{"formula": "a bilayer of GaSe-type GaInSe2 (Se-Ga-In-Se from the bottom) on ZrSe2 in AbC CbbC stacking", "case": "sites lettered from the bottom, anions in capitals, strained to a common lattice", "xc": "rev-vdW-DF2", "remark": "not checked against measurements", "electrostatic potential step (vacuum above minus below) [mV]": -78.7}
{"formula": "SnSSe (Se-Sn-S from the bottom) on HfSe2 bilayer midway between AbC AcB and AbC BaC stacking", "case": "site order bottom to top, uppercase = anion, coherently strained layers", "xc": "rev-vdW-DF2", "remark": "not checked against measurements", "electrostatic potential step (vacuum above minus below) [mV]": -333.6}
{"formula": "HfSSe (Se-Hf-S from the bottom) on SnS2 bilayer midway between AbC AcB and AbC BaC stacking", "case": "site order bottom to top, uppercase = anion, coherently strained layers", "xc": "optB86b-vdW", "remark": "not checked against measurements", "electrostatic potential step (vacuum above minus below) [mV]": 38.1}
{"formula": "AbA/BcB/CaC/AbA/CaC/AbA-stacked 6-layer WS2", "case": "sites labeled bottom to top, uppercase for anions and lowercase for cations", "xc": "HSE06-D3(BJ) on r2SCAN+rVV10 geometries", "remark": "not checked against measurements", "electrostatic potential step (vacuum above minus below) [mV]": -146.2, "out-of-plane 2D polarization (positive upward) [pC/m]": -1.294}